DFT-r2SCAN run on FrLuTe2 [P63/mmc] finished: min. optical phonon freq. at Γ (imag. as negative) = 24.76 cm^-1
DFT-PBEsol run on SrAl₂Te₄ [I422], -2.25% equibiaxial strain in (001), other strain components zero finished: min. optical phonon freq. at Γ (imag. as negative) = 36.72 cm^-1, mean high-frequency relative permittivity = 8.541, static refractive index n(0) averaged over directions = 2.923
DFT-PBEsol run on CaGa₃Al [I4mm], pressure: 4 GPa finished: min. optical phonon freq. at Γ (imag. as negative) = -32.33 cm^-1
MACE-MPA-0 (machine-learned potential) run on Zr₃Ru₂NbN₆ [P3m1] finished: min. optical phonon freq. at Γ (imag. as negative) = -25.87 cm^-1